DFT results

With r²SCAN, we obtain for substitutional F on the O site in amorphous Ga-Zn-O (Ga:Zn = 5:1) (charge -1, as a fluoride ion, with two electrons trapped near it, with F bonded to Ga at 1.98 Å, Zn at 2.04 Å, Ga at 2.14 Å) (remark: a learned potential made the glass) a maximum harmonic wavenumber ν̃_max of the defect atoms, host held fixed of 390 cm⁻¹ and a net Bader charge of that fluorine atom of -0.80 e.
With r2SCAN+rVV10, we obtain for a loss peak (mostly the scissor of NH2 bonded to Si) in the infrared difference spectrum (after less before, reacting groups only, field normal to the surface, 20 cm-1 line width) of the step N-MoCl4* + NH3 → N-MoCl3(NH2)* + HCl (earlier: MoCl5 binds at N-H and loses Cl as HCl; one surface proton had also moved) on β-Si3N4(0001) covered with NH2 (6.0 nm⁻²) and NH (6.0 nm⁻²) (simulation cell of 1.5 nm²) (remark: such values missed their lab check in r2SCAN+rVV10; the product may have lower forms) a harm. freq. of 1547 cm⁻¹.
Calculations on a B_i center in cubic C (carbon) [Fd-3m] (defect charge +1, conc. 1E20 cm-3, temp. 300 K, relaxation-time approx., w/o free-carrier scattering) with r2SCAN + T-matrix and Boltzmann transport (remark: this method missed its lab check on dopants that give free carriers) yield a frequency at which the cumulative κ_L reaches 50% of its total of 4.6 THz and a phonon mean free path ℓ at which the normalised accumulated κ is 50% of 1500 nm.
Calculations on tetragonal Mo3B2 [P4/mbm] (J ∥ [100] on (001), single crystal, Fuchs-Sondheimer-type diffuse surfaces with p = 0) with r2SCAN + a Boltzmann size-effect model (remark: not checked against measurements; its bulk resistivity comes from a calculation that missed its lab check) yield a film resistivity ρ at t = 5 nm, T = 295 K of 27.3 μΩ·cm, a film resistivity ρ at t = 10 nm, T = 295 K of 22.8 μΩ·cm and a film resistivity ρ at t = 20 nm, T = 295 K of 20.8 μΩ·cm.
With r2SCAN+rVV10, we obtain for the band of the antisymmetric N-H stretch of weakly hydrogen-bonded NH2 bonded to Si (one mode per cell) at the reacting site before the step N-H* + SiMe3(NMe2) → N-SiMe3* + HNMe2 on alpha-cristobalite SiO2 (101) surface carrying 4.9 × 10¹⁴ NH2/cm² (simulation cell of 1.6 nm²) (remark: one of several forms of this termination) a mean bond distance of the stretching bonds of 1.009 Å and a Cartesian spring constant between the bonded atoms along the internuclear axis of 42.6 eV/Å².
With ωB97M-V//ωB97X-D3(BJ), we obtain for the gas-phase ion-pair formation e⁻ + GaMe2(iPr) → GaMe(iPr)⁺ + CH3⁻ + e⁻ (remark: not checked against measurements) a thermochemical threshold at 0 K of 8.92 eV.
With LC-ωPBE-D3(BJ)/SMD//B3LYP-D4 with no outer waters and a literature proton hydration energy, we obtain for the aqueous equilibrium [Co(C2H5O7P2)(H2O)4]⁻ ⇌ [Co(C2H4O7P2)(H2O)4]²⁻ + H⁺ (ligand, in any protonation state: 1-hydroxyethane-1,1-diphosphonate) (remark: the same calculation in ωB97M-V/SMD missed its lab check; the method's mean absolute error on like measurements is 4.1 log units) an acid dissociation constant (pKa) at 25 °C of 11.6.
Calculations on an O atom (bonded to 1 In and 2 Ga; 3.20 Å from the defect) at interstitial H (charge -1; as H on metal; nearest metals Ga at 1.5 Å, In at 3.0 Å, Ga at 3.2 Å, Ga at 3.4 Å and Ga at 3.5 Å) in low-density amorphous InGaZnO4 (4.75 g/cm³) with r²SCAN (remark: such values missed their lab check; a learned potential made the glass; usually not the lowest form at this charge) yield a NQCC C_Q for ¹⁷O of 5.01 MHz and a quadrupole asymmetry parameter η of 0.83.
Calculations on a Ge_N center in w-aluminum nitride (charge +1, spin 1, about Cs symmetry, nucleus: N with 4 Al at 1.88 to 1.91 Å, 3.24 Å from the atom with the most spin) with HSE06 yield a principal component of A(¹⁴N) with the smallest absolute value of 3.16 MHz, a nitrogen-14 hyperfine interaction tensor eigenvalue with the middle absolute value of 3.19 MHz, a largest-magnitude principal component of the nitrogen-14 hyperfine interaction of 6.97 MHz and a core contribution to A_iso(¹⁴N) of -1.15 MHz.
Calculations on missing O atom near the interface of amorphous SiO2 with amorphous InGaZnO4, atomistic model 2 (3.4 Å from interface 2 on the amorphous InGaZnO4 side) with r²SCAN (remark: one site in one model; a metastable level in HSE06; the glass itself may hold the carrier; the same calculation in HSE06 missed its lab check) yield a (+1/0) charge transition level above the VBM of amorphous InGaZnO4 of 1.24 eV.
Calculations on the reaction Ta(NMe2)5 → Ta(NMe2)4* + NMe2* (Ta(NMe2)5 = pentakis(dimethylamido)tantalum) at a full inhibitor layer of (dimethylamino)trimethylsilane (bound by SiMe3(NMe2) → SiC5H14N* + ½ H2; 1.9 per nm²) on clean ruthenium (0001) surface (A = 1.57 nm², P = 10 Pa) with transition-state theory on optB88-vdW//r2SCAN+rVV10 (remark: not checked against measurements; the inhibitors move aside, over an unknown barrier; with estimated vibrations) yield a log10(k/s⁻¹) from the adsorbed state at 250 °C of -13.1.
Calculations on Ag on Co's site in CoSi2 [Fm-3m] (rich limits set by the pure elements or spontaneous vacancies, ignoring other compounds) with PBEsol on r2SCAN geometries (remark: not checked against measurements) yield a defect formation energy of dissolved Ag, Co-rich chemical potentials, bulk Ag reference of 2.89 eV and a defect formation energy of dissolved Ag, Si-rich chemical potentials, bulk Ag reference of 1.15 eV.